A Zn atom (bonded to 5 O at 1.97 to 2.12 Å) in a-InGaZnO4 cooled at a rate of 270 × 10¹² K/s (defect-free, melt-quenched sample 6) was studied in r²SCAN (remark: such values missed their lab check; a learned potential made the glass; the sign means little, as η is near 1), where its nuclear quadrupole coupling constant C_Q of ⁶⁷Zn equals -6.1 MHz and its EFG asymmetry parameter η equals 0.96.
A Zn atom (bonded to 4 O at 1.89 to 1.98 Å) in amorphous In-Ga-Zn-O (In:Ga:Zn = 1:1:4) (defect-free, melt-quenched sample 3) was studied in LAK on r2SCAN geometries (remark: such values missed their lab check; a learned potential made the glass), where its nuclear quadrupole coupling constant C_Q of ⁶⁷Zn equals -13.4 MHz.
A Zn atom (bonded to 3 O; 3.46 Å from the defect) at an O vacancy holding one H (charge +1; as H on metal; the missing O was bonded to 1 In, 1 Ga and 2 Zn; nearest metals In at 2.0 Å, Zn at 2.3 Å, Zn at 2.4 Å, Ga at 2.7 Å and Zn at 3.5 Å) in amorphous In-Ga-Zn-O (In:Ga:Zn = 1:1:2) was studied in LAK on r2SCAN geometries (remark: such values missed their lab check; a learned potential made the glass; includes a lasting rearrangement of the glass), where its nuclear quadrupole coupling constant C_Q of ⁶⁷Zn equals 50.6 MHz.
Within r²SCAN, a Zn atom (bonded to 4 O; 3.05 Å from the defect) at an O vacancy (charge +2; the missing O was bonded to 1 In and 3 Zn; nearest metals Zn at 1.9 Å, In at 2.6 Å, Zn at 2.7 Å, Zn at 2.7 Å and Zn at 3.1 Å) in a-InZnO (In:Zn = 1:3) (remark: such values missed their lab check; a learned potential made the glass) is found to have a nuclear quadrupole coupling constant C_Q of ⁶⁷Zn of 36.2 MHz and an EFG asymmetry parameter η of 0.33.
A Zn atom (bonded to 4 O; 3.72 Å from the defect) at interstitial H (charge -1; as H on metal; nearest metals Ga at 1.6 Å, Zn at 2.1 Å, In at 2.7 Å, Zn at 3.2 Å and Ga at 3.3 Å) in amorphous In-Ga-Zn-O (In:Ga:Zn = 1:3:6) was studied in HSE06 on r2SCAN geometries (remark: such values missed their lab check; a learned potential made the glass; usually not the lowest form at this charge; includes a lasting rearrangement of the glass), where its nuclear quadrupole coupling constant C_Q of ⁶⁷Zn equals 43.0 MHz.